Computed values

| compound | symmetry | system | theory | remark | substitution energy [eV] |
|---|---|---|---|---|---|
| lanthanum chromium aluminum sulfide La3CrAlS7 | #173 | chlorine substituting for sulfur (Cl_S) (site 1 of 3), 1 in every 14 substituted | HSE06 hybrid DFT | doubtful: it includes the strain energy of another functional's geometry | 0.90 |
| cobalt zinc germanide Co3Zn2Ge2 | #166 | palladium substituting for cobalt (Pd_Co) (11-fold site), 1 in every 12 substituted | MS-PBEl | doubtful: it includes the strain energy of another functional's geometry | -0.49 |
| PtSeTe | #12 | vanadium substituting for platinum (next to 6 Se), 1 in every 12 substituted | r2SCAN+D3(BJ)-ATM | doubtful: it includes the strain energy of another functional's geometry | -1.04 |
| D0c Pt3Al | - | palladium substituting for platinum (Pd_Pt) (site 1 of 2), 1 in every 24 substituted | r2SCAN+rVV10 | - | 0.12 |
| niobium telluride NbTe3 | - | zirconium substituting for niobium (Zr_Nb) in a sheet, 1 in every 8 substituted | GGA-PBEsol | - | -0.97 |
| FeCo7Ni4 | Cm | Mn substituting for Ni (next to 3 Co, 2 Fe and 7 Ni), 1 in 12 | GGA-PBEsol | - | 0.34 |
| Ge5Si9C2 | #25 | gallium substituting for germanium (Ga_Ge) (next to 1 C), 1 in every 20 substituted | PET-OMat-S (machine-learned potential) | - | 0.18 |
| 1T-zirconium(IV) telluride | - | barium substituting for zirconium (Ba_Zr), 1 in every 9 substituted | r2SCAN+SOC | doubtful: it includes the strain energy of another functional's geometry | 1.15 |
| LaAg3Al intermetallic | #107 | tin substituting for aluminum (Sn_Al), 1 in every 5 substituted | MACE-MPA-0 (machine-learned potential) | - | -0.19 |
| cesium silver gold chloride Cs2AgAuCl6 | #139 | fluorine substituting for chlorine (F_Cl) (next to 1 Ag), 1 in every 24 substituted | r2SCAN meta-GGA | - | -0.90 |
| calcium bismuth antimonide Ca4Bi2Sb | #122 | indium substituting for bismuth (In_Bi), 1 in every 8 substituted | GGA-PBEsol | - | 0.78 |
| CeMnNi4 intermetallic | #216 | yttrium substituting for cerium (Y_Ce), 1 in every 4 substituted | r2SCAN meta-GGA | - | -0.08 |